DFT (LDA) predicts that the (010) surface plane of TiMo3 (space group Immm) (d_slab = 6.6 Å) has a D(E) averaged from about 0.2 eV below to about 0.2 eV above EF of 1.324 states/eV per atom.